Computed values

Task: estimate the a mean-field microkinetic model on optB88-vdW//rev-vdW-DF2 (worse than guessing on published processes) result for ruthenium thermal ALD on the Ru(0001) surface by alternating Ru(DMBD)(CO)3 and CH3OH pulses (doses: 10 Pa for 2 s then 100 Pa for 10 s, with 5 s purges, dmbd: 2,3-dimethylbutadiene) (remark: this model missed its lab check; the model has no sink for the precursor's carbon, so any that stays limits growth; unlimited, CVD-like growth from an endless supply of gas, with solid C favoured; the precursor alone deposits more if its residues can form a compound).
Answer: net per-cycle Ru growth at 400 °C 0.27 atoms/nm²

Q: What does transition-state theory on rev-vdW-DF2//r2SCAN+rVV10 give for the reaction Mo(NMe2)4 → C8H23MoN4* + H* (by C-H scission; Mo(NMe2)4 = tetrakis(dimethylamido)molybdenum) at a full inhibitor layer of bis(dimethylamino)dimethylsilane (bound by SiMe2(NMe2)2 → SiC4H12N* + C2H6N*; 1.3 per nm²) on clean (110) facet of W (1.48 nm² surface unit cell, gas-phase pressure of 10 Pa) (remark: not checked against measurements; assumes that the H is carried off; with estimated vibrations)?
A: The log10 of the net rate per site in s⁻¹ at 150 °C, ignoring competing reactions is -19.3, the log10 of the net rate per site in s⁻¹ at 250 °C, ignoring competing reactions is -16.8 and the log10 of the net rate per site in s⁻¹ at 350 °C, ignoring competing reactions is -15.1.

Task: estimate the r2SCAN + transition-state theory result for oxygen vacancy in amorphous InGaZnO4 (cooling rate 270 K/ps) (structure 5, 168 atoms per cell) (remark: a learned potential made the glass; not checked against measurements; corrected for the glass's own relaxation; a lower path may be missing).
Answer: defect diffusivity at 100 °C in charge state +2, as log10(D in cm²/s) -15.2, defect diffusivity at 200 °C in charge state +2, as log10(D in cm²/s) -12.6, defect diffusivity at 300 °C in charge state +2, as log10(D in cm²/s) -11.0 and defect diffusivity at 400 °C in charge state +2, as log10(D in cm²/s) -9.8

Q: What does r2SCAN+rVV10//rev-vdW-DF2 give for CCHCH2O* → CCHCHO* + H* on Co(0001) (remark: the same calculation in rev-vdW-DF2 missed its lab check)?
A: The forward activation barrier from the adsorbed reactant is 0.86 eV.

Task: estimate the CCSD(T)//ωB97X-D3(BJ) result for the unimolecular gas-phase decomposition of Si2HCl5 to SiCl3 + SiHCl2 (parent molecule: pentachlorodisilane) (remark: not checked against measurements).
Answer: bond strength (BDE, 0 K) 3.32 eV

Q: What does r2SCAN with HSE06 band edges give for B_Hf in HfSiO4 (space group I4_1/amd) (using elemental reference phases for the atomic chemical potentials) (remark: not checked against measurements)?
A: The formation energy with the Fermi level at midgap is 8.31 eV and the energetically most favorable charge state, Fermi level halfway between VBM and CBM is -1 e.

Q: What does r2SCAN + Landauer transport give for the (21-34) TB in hcp-Ti (remark: this method missed its lab check)?
A: The specific resistance (resistance × area) is 2.22 fΩ m², the mean electron reflectivity is 58.5 % and the Landauer conductance per unit area is 0.2634 ×10¹⁵ S/m².

Task: estimate the r2SCAN on HSE06 geometries result for Mn_Si in 4H-SiC (4H polytype, charge -1, spin 2, on the quasi-cubic site of Si, about Cs symmetry, nucleus: Mn with 4 C at 2.01 to 2.04 Å, part of the defect and with the most spin) (remark: transition-metal guests' couplings missed their lab check; the orbital term is left out, and may be large).
Answer: ⁵⁵Mn Fermi contact parameter -39.7 MHz and dipolar part T of the ⁵⁵Mn hyperfine interaction (A∥ = a_iso + 2T) -19.1 MHz

Q: What does CCSD(T)//PBE0-D3(BJ) give for the gas-phase reaction Zr(MeCp)F3 → Zr(MeCp)F2 + F (remark: not checked against measurements)?
A: The enthalpy of bond dissociation at 298 K is 624.7 kJ mol⁻¹.

Task: estimate the r2SCAN+rVV10 result for a free-standing (10-10) film of 7 cation layers cut from wurtzite (P63mc) AlN (bare) (remark: not checked against measurements).
Answer: out-of-plane distance between metal-ion layers 1 and 2, numbered from each free surface and averaged over the two 2.614 Å, out-of-plane distance between metal-ion layers 2 and 3, numbered from each free surface and averaged over the two 2.676 Å and out-of-plane distance between metal-ion layers 3 and 4, numbered from each free surface and averaged over the two 2.684 Å

Task: estimate the PBEsol result for interstitial Cu in α-quartz GeO2 (space group P3121) (in the lowest form on its migration path) (remark: not checked against measurements).
Answer: lowest principal value of the defect elastic dipole, q = +1, Fermi energy at the valence-band maximum (expansion positive) 0.8 eV, intermediate principal double-force moment of the defect (elastic dipole, positive = expansive), charge +1, Fermi level at the top of the valence band 2.2 eV and highest elastic dipole principal value for the defect with charge +1, Fermi level at the top of the valence band (expansion positive) 3.4 eV

Task: estimate the rev-vdW-DF2 result for Al(CH3)I adsorbed on Al-terminated γ-TiAl(110).
Answer: d_min(Al–Ti), adsorbate Al to surface Ti 2.64 Å, shortest aluminum-aluminum bond from adsorbate to surface 2.85 Å, d_min(I–Al), adsorbate I to surface Al 2.72 Å, aluminum–carbon bond length in the adsorbate 1.98 Å, carbon–hydrogen bond length in the adsorbate 1.10 Å and aluminum–iodine bond length in the adsorbate 2.96 Å

Task: estimate the HISS result for Ag on Hf's site in monoclinic HfO2 (space group P21/c) (net spin 1 μB at charge +2 and 0 μB at charge +1, in a metastable form at charge +1) (remark: the host itself traps this carrier about as well; this method missed its lab check).
Answer: double donor level (2+/+) above E_v 0.73 eV and double donor level (2+/+) below E_c 5.85 eV

Task: estimate the PBEsol result for interstitial B at the Σ11 (113)[1-10] symmetric tilt grain boundary in fluorite CoSi2 (1.07 solutes per nm² of boundary) (remark: not checked against measurements).
Answer: most-stable-site segregation energy, bulk CoSi2 same-site reference, negative when bound -1.51 eV

Task: estimate the harmonic transition-state theory on r2SCAN+rVV10//rev-vdW-DF2 result for the reaction Si3H8* + Cl* → SiH3SiH2SiH2* + HCl* on Ni/Si-terminated NiSi(010) (axes b < a < c) (remark: the same calculation in rev-vdW-DF2 missed its lab check on barriers; an adsorbate has partly split).
Answer: lg(k_f/s⁻¹) at 200 °C, site-normalised, unit coverages -0.7, lg(k_f/s⁻¹) at 300 °C, site-normalised, unit coverages 1.5 and lg(k_f/s⁻¹) at 400 °C, site-normalised, unit coverages 3.1

Q: What does r2SCAN on r2SCAN+rVV10 geometries give for the reaction Si-O + HF → Si-F + H-O of one molecule with one Si-O bond in Si2N2O in the amorphous state (site selected as typical, Si–O distance 1.61 Å, first shell of 3 O and 1 N for the attacked Si and 2 Si for the leaving O, Si–O–Si = 122°) (remark: barely checked against measurements; a learned potential made the glass; other bonds change too; probably about 0.2 eV too low, to judge by coupled cluster on molecules; the highest of 2 saddles; the attacked bond doesn't fully break)?
A: The ΔE‡ (relative to the separated gas molecule and glass) is 1.51 eV and the activation energy E_a from the lowest-energy pre-reaction state at the bond is 1.73 eV.